Calculated properties

Compound & Symmetry & Theory & Energy of mixing from Fr4HgP2 and Fr4HgAs2 in the R-3m structure [meV/atom] \\
\hline
As$_3$Fr$_8$Hg$_2$P & Pm & HSE06 & 0.499 \\